crystal; system; method; remark; result
Si; substitutional Au next to O in an interstitial position, charge -1, Cs symmetry, local vibrational mode: the 2nd highest of 2, mostly of atoms other than the defect's O; r2SCAN; -; "harm. freq. 602 cm⁻¹; vibrational wavenumber in the harmonic approximation using a cell with 64 sites and a single k point 605 cm⁻¹; harmonic frequency ω with the defect oxygen atom labeled as ¹⁸O instead of ¹⁶O 601 cm⁻¹"
OH-terminated amorphous SiO2 (4.1 OH nm⁻²); band of the O-H stretch of hydrogen-bonded OH bonded to Si (one mode per cell) at the reacting site before the step O-H* + (O)2HfCl2* → (O)3HfCl* + HCl (earlier: HfCl4 binds at O-H and loses Cl as HCl, then the grafted group loses Cl as HCl to another O-H), lateral cell size 1.5 nm²; r2SCAN+rVV10; "such values missed their lab check in r2SCAN+rVV10; one small patch, and a learned potential made the glass"; "harm. freq. 3611 cm⁻¹; harmonic vibrational frequency upon H-to-D isotopic substitution 2631 cm⁻¹"
β-Si3N4(0001) with NH2 and NH coverages of 6.0 and 6.0 nm⁻²; "band of the Hf-O stretch of O bonded to C and Hf (mixed with the torsion of NH2 bonded to Si; one mode per cell) at the reacting site after the step N-H* + Hf(MeCp)2Me(OMe) → N-Hf(MeCp)2(OMe)* + CH4, lateral cell size 1.5 nm²"; r2SCAN+rVV10; "such values missed their lab check in r2SCAN+rVV10; the product may have lower forms; less sure, as it couples to atoms that were held"; harm. freq. 452 cm⁻¹
otherwise H-covered 3C-SiC(001)-2×1; "band of the bend of SiH bonded to two C and Si (the lower in wavenumber of 2 such; one mode per cell) at the reacting site before the step C2H2(g) → C2H2* (at the two atoms of one dimer (bare Si and bare Si)), lateral cell size 1.5 nm²"; PBEsol; less sure, as it couples to atoms that were held; harm. freq. 593 cm⁻¹